DFT results

Crystal  Symmetry  System  Method  Remark  Result
clean a-InGaZnO4 slab  -  C atom (in C2H8NSi; bonded to 3 H and N; C-N 1.48 Å) of reacted SiH3(NMe2) (split into C2H8NSi (on O and Zn) and H (on Ga)), surface coverage 0.86 nm⁻²  r²SCAN ΔSCF on r²SCAN+rVV10 geometries  not checked against measurements; one small patch, and a learned potential made the glass; other products may be lower  core-level C 1s binding-energy shift (relative to C bonded to 3 H and N in gaseous SiH3(NMe2)) 0.54 eV; initial-state part of the C 1s shift (relative to C bonded to 3 H and N in gaseous SiH3(NMe2)) 1.91 eV; final-state (screening) part of the C 1s shift (relative to C bonded to 3 H and N in gaseous SiH3(NMe2)) -1.37 eV
vapor-phase elimination of atomic Cl from CHClBr to give CHBr  -  -  ωB97M-V//ωB97X-D3(BJ)  not checked against measurements; a ground state's spin is unsure  bond cleavage energy at 0 K 3.65 eV
HBr adsorbed on the bare (110) facet of Ta  -  coverage 0.81 per nm², reacted: split into Br (on Ta) and H (on Ta), 1 Br-H bond opened  RPBE  the same calculation in r2SCAN+rVV10 missed its lab check; other products may be lower  adsorption energy with surface reaction, referenced to the gas-phase molecule (exothermic negative) -3.13 eV
reaction Ru(EtCp)(dmpd)* → Ru(dmpd)* + (EtCp)* on Ru(0001) precovered with 0.6 (EtCp) per nm²  -  1.59 nm² cell, dmpd: 2,4-dimethylpentadienyl  harmonic transition-state theory on RPBE//rev-vdW-DF2  any barrier to entering the layer is left out; DFT didn't follow the whole path; the saddle is mainly another motion than the bond's breaking; may be too fast, as any rise to the separated fragments isn't counted  log10 γ (reaction probability per gas-phase collision with the surface, no blocking by the layer, 300 °C) -23.8
wurtzite GaN  P63mc  V(N)-V(Ga) pair, charge -1, spin 1/2, about C1 symmetry, nucleus: N with 4 Ga at 1.95 to 1.96 Å, 2.98 Å from the atom with the most spin  HSE06 hybrid DFT  -  ¹⁴N Fermi contact hyperfine constant 4.80 MHz; ¹⁴N anisotropic hyperfine constant b (A∥ = a + 2b) 2.08 MHz; ¹⁴N nuclear quadrupole coupling constant -0.09 MHz; spin-up minus spin-down electron count in the atom's Voronoi cell 0.036 electrons; net s-electron spin within the atom's projector augmented-wave sphere 0.002 electrons; p contribution to the site's PAW-sphere spin magnetisation 0.026 electrons
Si (Fd-3m) with Al on 0.463% of the Si sites (2.3×10²⁰ cm⁻³)  -  periodic array of neutral dopants, at the undoped r2SCAN lattice  r2SCAN meta-GGA  not checked against measurements  SOC-induced change in E_VBM − EF (undoped host, rigid-band approximation, same hole concentration) 0.015 eV
clean Rh(111) surface  -  surface Rh atom (bonded to 9 Rh, and to Cl of the adsorbate; level with the adsorbate-free surface's top heavy atom; one of 10 alike) beside reacted GeCl4 (split into Ge (on Rh) and 4 × Cl (on Rh)), surface coverage 1.01 nm⁻²  r²SCAN ΔSCF on r²SCAN+rVV10 geometries  its lab check passed, but had no case like this; other products may be lower  Rh 3d5/2 binding energy (referenced to the Fermi level, calibrated to one measured line) 306.98 eV; ΔBE(Rh 3d5/2) vs. the substrate peak -0.24 eV; Rh 3d5/2 core-level shift excluding final-state screening, relative to the same line of the substrate -0.31 eV; final-state contribution to the Rh 3d5/2 core-level shift relative to the substrate peak 0.07 eV
near-interface Cu_Ga plus H in an a-Al2O3/a-InGaZnO4 stack  -  1.9 Å into the a-InGaZnO4 from interface 1  HSE06 hybrid DFT  one site in one model; its depth differs with its charge  spin-only total magnetic moment of the supercell, charge state +3 0.00 Bohr magnetons
gas-phase dissociation InMeBr2 → InBr2 + CH3  -  -  PBE0-D3(BJ)//ωB97X-D3(BJ)  not checked against measurements  bond cleavage energy at 0 K 2.49 eV
gaseous SnMe(OMe)3  -  name: trimethoxo(methyl)tin  ωB97X-D3(BJ)  -  Sn–C distance (center to ligand) 2.095 Å; Sn–O distance (center to ligand) 1.954 Å; C–Sn–O angle 112 degrees; θ_O-Sn-O 107 degrees
the reactant complex of the gas-phase protolysis Al(CH3)2Cl + HCOOH → Al(HCOO)(CH3)2 + HCl  -  singlet  ωB97X-D3(BJ)  -  entropy minus the summed entropies of the isolated reactants, all at 1 bar and 298 K -174.3 J/(mol K); Hirshfeld partial charge summed over the first reactant's atoms -0.20 e
aqueous cleavage of the Ti-O bond of Ti(OH)3-OSi(OH)3 (a cluster model of a silicate of Ti) by acid hydrolysis with H3O⁺  -  3 extra explicit H2O, [etchant] = 1 M, hydrolysis pathway  LC-ωPBE-D3(BJ)/SMD//B3LYP-D4  this method missed its lab check; the change with temperature is unreliable; the metal has fewer neighbors than in many solids, so may react far more easily than its film; the metal may hold too few waters; ωB97M-V's barriers on metals are below measured ones; forms with a further bridge, which can be much lower, were left out  log₁₀(k_TST/s⁻¹) per bond (80 °C, [etchant] = 1 M) 5.4; log₁₀(k_TST/s⁻¹) per bond (160 °C, [etchant] = 1 M) 4.7
Mo  Im-3m  freestanding 0.86-nm-diameter nanowire oriented along the [111] direction, longitudinal transport at 300 K, 10 atoms per period  PBEsol + non-self-consistent spin-orbit coupling on rescaled r²SCAN geometries  not checked against measurements; functionals differ widely on its moments; the k-mesh may miscount a channel  G_ball (ΔEF = -0.2 eV) 9.00 G₀; G_ball (ΔEF = -0.1 eV) 9.59 G₀; G_ball (ΔEF = +0.1 eV) 11.7 G₀; G_ball (ΔEF = +0.2 eV) 13.8 G₀
dimerized Si(100)-(2×1) with one terminal Si-F bond per dimer atom  -  etch step (*O)2(*SiF)SiF + HF(g) → (*O)2SiF2 + *SiHF (HF breaking the Si-Si dimer bond; O inserted in two of its back bonds), 1.18 nm² surface cell  HSE06-D3(BJ)//r²SCAN+rVV10  its k-points omit Γ, so the gap may be too wide  calculated electronic band gap of the thin slab prior to the step, with surface states included 2.03 eV; E_HOMO (slab, before reaction, vs. vacuum) -7.16 eV; lowest unoccupied orbital energy of the initial slab on the absolute vacuum scale -5.14 eV; calculated energy gap Eg of the thin slab with its surface states at the transition state 2.09 eV; calculated E_gap (thin slab, incl. surface states, products adsorbed) 2.06 eV
gaseous InMe2Et  -  name: ethyldimethylindium  binary-encounter-Bethe (BEB) theory on Hartree-Fock orbitals with an ωB97M-V threshold  not checked against measurements  electron-impact ionisation rate coefficient for Maxwellian electrons at kT = 2 eV 5.1e-16 m³/s; electron-impact ionisation rate coefficient for Maxwellian electrons at kT = 3 eV 3.6e-15 m³/s; electron-impact ionisation rate coefficient for Maxwellian electrons at kT = 5 eV 2.2e-14 m³/s; electron-impact ionisation rate coefficient for Maxwellian electrons at kT = 10 eV 1.1e-13 m³/s
imidazole adsorbed on amorphous SiO2 with 4.1 Si-CH3 per nm²  -  coverage 0.69 per nm², intact  r²SCAN+rVV10  one small patch, and a learned potential made the glass  net charge of the adsorbed species by Bader partitioning 0.01 e; ΔE_vac on adsorption 0.28 eV
dissociative electron attachment to gas-phase IrCl(PF3) producing IrCl⁻ and PF3  -  -  r²SCAN-D4//ωB97X-D3(BJ)  not checked against measurements; a ground state's spin is unsure  thermochemical reaction threshold ΔE(0 K) 0.67 eV
nitrogen vacancy near the interface of silicon (001) with Si4O5N2  -  0.6 Å on the Si side of interface 1, site bonded to 3 Si atoms  r2SCAN meta-GGA  one site in one model; one charge is only metastable; the carrier is trapped on other atoms nearby; the same calculation in HSE06 missed its lab check  Et − Ev (+1/0), Si -0.14 eV
C11b Si2W  -  geometry optimized at the r²SCAN level  PBEsol + Boltzmann transport with a constant mean free path  the same calculation in r2SCAN missed its lab check  295 K ordinary Hall coeff. (low field, B along a, − for electrons, + for holes) -10.7 ×10⁻¹⁰ m³/C; normal Hall coefficient at 295 K in a weak magnetic field parallel to c (negative for n-type conduction) 29.6 ×10⁻¹⁰ m³/C; ordinary Hall coefficient R0 in the weak-field limit at 295 K, averaged over directions (negative for electron-like carriers) 2.74 ×10⁻¹⁰ m³/C
monoclinic O2Zr  P21/c  point defect Sn(Zr), charge +1, spin 1/2, about C1 symmetry, nucleus: Sn with 7 O at 2.03 to 2.41 Å, part of the defect, 2.17 Å from the atom with the most spin  r²SCAN on HSE06 geometries  -  spin-up minus spin-down electron count in the atom's Voronoi cell -0.006 electrons
B2Ir5Sc2Si  P4/mbm  geometry optimized at the r²SCAN level  r2SCAN meta-GGA  -  ρλ along the a axis at constant λ 62.8 ×10⁻¹⁶ Ω m²; c-axis ρ₀λ figure of merit in the constant-mean-free-path approximation 9.89 ×10⁻¹⁶ Ω m²; resistivity-mean free path product ρλ in the constant-λ approximation (from the orientationally averaged conductivity) 22.6 ×10⁻¹⁶ Ω m²
reaction Al(CH3CH(CH2)CH3)2(acac)* → Al(CH3CH(CH2)CH3)(acac)* + CH3CH(CH2)CH3* on Al-terminated θ-CuAl2(001)  -  acac: acetylacetonate  optB88-vdW//rev-vdW-DF2  the same calculation in rev-vdW-DF2 missed its lab check; the saddle has no imaginary mode on a rigid slab  ETS − EIS, with the adsorbed reactant as initial state 0.73 eV; TS energy vs. gas-phase reactant -1.57 eV
Ir(EtCp)(cod) adsorbed on Ir(111) precovered with 5.6 NH per nm²  -  1.61 nm² cell, cod: 1,5-cyclooctadiene  r²SCAN+rVV10//rev-vdW-DF2  the same calculation in rev-vdW-DF2 missed its lab check on clean surfaces; the layer has a lower arrangement that the search missed; the search may have missed a lower arrangement of the layer  energy of adsorption (negative = exothermic) -1.41 eV
NMe3 adsorbed on bare NiSi(010), in the setting Pnma, whose b is the shortest axis  -  coverage 0.89 per nm², intact  rev-vdW-DF2  not checked against measurements; the thin slab distorts  adsorption energy, defined as E(adsorbate/surface) − E(surface) − E(free adsorbate) -1.35 eV